When W3MoSe8 [P-6m2] (at 8 GPa) is calculated with GFN1-xTB (tight binding), the hole effective mass m$_{h}$* harmonically averaged over directions is 0.369 m_0.

When Pb$_{2}$HfGeN$_{4}$ [Cm, monoclinic] ([100] axis strained uniaxially by +3%) is calculated with GLLB-SC, the hole effective mass m$_{h}$* harmonically averaged over directions is 1.011 m_0.

When vacancy-ordered double perovskite Cs$_{2}$PdCl$_{6}$ is calculated with r2SCAN (remark: doubtful), the hole effective mass m$_{h}$* harmonically averaged over directions is 2.506 m_0.

When NaAuCl$_{2}$ [P3m1, trigonal] is calculated with PBE+D3(BJ) (remark: doubtful: the gap is so narrow that the bands may be inverted), the hole effective mass m$_{h}$* harmonically averaged over directions is 0.271 m_0.

When a two-dimensional (2D) nanosheet of InSe (+4.8% equibiaxial in-plane strain) is calculated with vdW-DF-C09 (remark: doubtful), the hole effective mass m$_{h}$* harmonically averaged over directions is 1.991 m_0.

We ran r2SCAN on Cd2Bi2S4IBr [Cm] (+1.2% biaxial strain in the (001) plane) and found that its hole effective mass m$_{h}$* harmonically averaged over directions is 1.227 m_0, its strain-induced change in total energy is 1.401 meV atom⁻¹ and its mean biaxial stress (tension positive) is 0.777 GPa.

When beta-Ca$_{3}$Al$_{2}$N$_{4}$ is calculated with PBE, the hole effective mass m$_{h}$* harmonically averaged over directions is 0.791 m_0.

We ran PBE on Pb$_{2}$WO$_{5}$ [C2/m, monoclinic] and found that its hole effective mass m$_{h}$* harmonically averaged over directions is 2.223 m_0.

We ran PBEsol on monoclinic InGaO$_{3}$ [C2/m, monoclinic] ((001) plane strained biaxially by +3%, remaining dimensions unchanged) (remark: doubtful) and found that its hole effective mass m$_{h}$* harmonically averaged over directions is 3.422 m_0 and its strain-induced change in total energy is 21.16 meV atom⁻¹.

We ran AM05 on AlBN$_{2}$ [P3m1, trigonal] and found that its hole effective mass m$_{h}$* harmonically averaged over directions is 0.833 m_0.

When PbZnS$_{2}$ [R$\bar{3}$m, rhombohedral] (under biaxial strain of -4.5% in the (0001) plane) is calculated with rev-vdW-DF2, the hole effective mass m$_{h}$* harmonically averaged over directions is 0.389 m_0, the strain-induced change in total energy is 31.06 meV atom⁻¹ and the mean biaxial stress (tension positive) is -4.587 GPa.

When a sheet of Ge4SSeTe2 (+1% biaxial strain in its plane) is calculated with rev-vdW-DF2, the hole effective mass m$_{h}$* harmonically averaged over directions is 0.205 m_0, the strain-induced change in total energy is 1.352 meV atom⁻¹ and the mean in-plane stress (σ$_{xx}$ + σ$_{yy}$)/2 (negative in compression) is 1.119 N/m.